Computed values

crystal & system & method & remark & IR band intensity per simulation cell (electric field along the surface normal) [km/mol] \\
\hline
α-cristobalite SiO2(101) with 4.9 single silanols per nm² & band of the bend of OH bonded to Si (the 2nd highest in wavenumber of 4 such; one mode per cell) at the reacting site after the step O-Ru(C5H5)* + HCOOH → O-Ru(O2CH)* + CpH (earlier: RuCp2 binds at O-H and loses Cp as CpH), 1.6 nm² cell & r²SCAN+rVV10 & not checked against measurements; the product may have lower forms & 23 \\